{"compound": "LaNi2(111) [Fd-3m] on BN(0001) [P63/mmc]", "method": "r2SCAN+rVV10", "remark": "this method failed a lab check: work of separation", "work of separation per unit area [J/m²]": 0.61}
{"compound": "largely disordered CaCd on a-ZrO2, interfacial oxygen 2 nm⁻²", "method": "r2SCAN with HSE06 band edges", "remark": "a learned potential made the glass; doubtful", "barrier height Φ_Bp [eV]": 4.307}
{"compound": "Ti2Pd/InP(100) stack", "method": "r2SCAN", "interfacial energy σ [J/m²]": -0.54}
{"compound": "TiN(001)/InP(001) interface with O substituted for P", "system": "incorporated dose: 1.43x10^14 at/cm2", "method": "r2SCAN", "remark": "a nearly equal site gives another shift; the Fermi level reaches a band edge; a lone dopant may differ; an idealized interface; this method failed its lab check on Si and Ge", "ΔΦ_Bn (doped − undoped) [eV]": -0.05}
{"compound": "MoSSe/WS2 van der Waals heterostructure", "method": "r2SCAN+rVV10 with HSE06 band edges", "remark": "this method failed a lab check: barrier for holes", "VBO (bottom layer relative to the top layer) [eV]": -0.243}
{"compound": "SiS2(010) [Ibam]/InGaN2(100) [Pmc21] [wurtzite (11-20)] stack", "method": "r2SCAN+rVV10 with HSE06 band edges", "VBO (film relative to the substrate) [eV]": -1.21, "CBO (film relative to the substrate) [eV]": 1.07}
{"compound": "Mo0.5W0.5S2 on GeI2", "method": "r2SCAN+rVV10 with HSE06 band edges", "remark": "this method failed a lab check: barrier for holes", "VBO (bottom layer relative to the top layer) [eV]": -0.203}
{"compound": "Pm-3m TmAu(110) on Pnma Sr3GeO(100)", "method": "r2SCAN+rVV10 with HSE06 band edges", "remark": "this method failed a lab check: a barrier's change between two metals on one substrate; 4f levels left out", "barrier height Φ_Bn [eV]": 0.72, "barrier height Φ_Bp [eV]": -0.07}
{"compound": "monolayer WSSe (S side down) contacted by NiAl(110)", "method": "r2SCAN+rVV10 with HSE06 band edges", "remark": "this method failed a lab check: a barrier's change between two contacts, against spectra", "barrier height Φ_Bn [eV]": 0.562, "barrier height Φ_Bp [eV]": 1.368}
{"compound": "Pm-3m AuZn(100) on Pmc21 ScAlN2(010) [wurtzite (10-10)]", "method": "r2SCAN+rVV10", "remark": "this method failed a lab check: work of separation", "work of separation per unit area [J/m²]": 2.21}
{"compound": "As2Te3(201) [C2/m] on Cu2HgSiTe4(001) [I-42m]", "method": "r2SCAN+rVV10", "work of separation per unit area [J/m²]": 0.29, "shortest film–substrate distance [Å]": 2.60, "interface dipole [eV]": -0.24}
{"compound": "GeTe(11-20) [R3m]/Cu2ZnGeSe4(101) [I-42m] stack", "method": "r2SCAN+rVV10 with HSE06 band edges", "VBO (film relative to the substrate) [eV]": 0.50, "CBO (film relative to the substrate) [eV]": 0.41}
{"compound": "AlAs0.4375Sb0.5625/In0.1875Al0.8125As on a (001) AlAs0.4375Sb0.5625 substrate", "method": "HSE06 + SOC", "CBO (second layer relative to the first layer) [eV]": -0.163, "VBO (first layer relative to the second layer) [eV]": 0.301, "computed energy gap of the first layer [eV]": 1.515, "computed energy gap of the second layer [eV]": 1.654}
{"compound": "MgSiN2(100)/Mo(110) interface", "method": "r2SCAN+rVV10 with HSE06 band edges", "barrier height Φ_Bn [eV]": 2.84}
{"compound": "TaPt3 on InP(110)", "method": "r2SCAN", "interfacial energy σ [J/m²]": 0.74}
{"compound": "Ti(10-10) [P63/mmc] on Cr(100) [Im-3m]", "method": "r2SCAN+rVV10", "work of separation per unit area [J/m²]": 4.15, "shortest film–substrate distance [Å]": 2.50, "contact potential difference [eV]": 0.00}
{"compound": "a-Ta0.8Hf0.2O2.4/4H-SiC stack", "method": "r2SCAN with hybrid band edges", "remark": "a learned potential made the glass", "VBO (semiconductor relative to the insulator) [eV]": 2.167}
{"compound": "4H SiC(10-10)/GaN(10-10) [P63mc] stack", "method": "r2SCAN+rVV10 with HSE06 band edges", "VBO (film relative to the substrate) [eV]": 0.47, "CBO (film relative to the substrate) [eV]": 0.41}
{"compound": "interstitial Cu at the Si0.5Ge0.5/Si(110) interface", "system": "incorporated dose: 1.19x10^14 at/cm2", "method": "HSE06", "remark": "the alloy is an ordered stand-in", "energy change on moving from the main interface site to an interstitial site in the bulk of silicon [eV]": -0.02, "energy of an interstitial at the interface relative to the main interface site [eV]": 0.00, "energy of the interstitial configuration in the interior of the Si0.5Ge0.5 layer, measured from the primary interface site [eV]": 0.14}
{"compound": "Al0.5625Ga0.4375N/Al0.0625Ga0.9375N on a (0001) AlN substrate", "method": "HSE06 + SOC", "CBO (second layer relative to the first layer) [eV]": -0.621, "computed energy gap of the first layer [eV]": 4.539, "computed energy gap of the second layer [eV]": 3.453}
{"compound": "InGaAs2(001) [P-4m2] [zincblende (100)]/ZnSnP2(100) [I-42d] stack, coincidence cell 2", "method": "HSE06", "remark": "not checked against measurements", "VBO (film relative to the substrate) [eV]": 0.36, "CBO (film relative to the substrate) [eV]": -0.77}
{"compound": "PtS(112) [P42/mmc]/AlNbO4(110) [C2/m] stack", "method": "r2SCAN+rVV10 with HSE06 band edges", "VBO (film relative to the substrate) [eV]": 3.05, "CBO (film relative to the substrate) [eV]": -0.50}
{"compound": "Ag3Sn(100) [Pmmn] on MoTe2(0001) [P63/mmc]", "method": "r2SCAN+rVV10", "remark": "this method failed a lab check: work of separation", "work of separation per unit area [J/m²]": 0.57}
{"compound": "PdHg(101) [P4/mmm] on Mg2PN3(100) [Cmc21]", "method": "r2SCAN+rVV10", "shortest film–substrate distance [Å]": 2.17, "interface dipole [eV]": 1.65}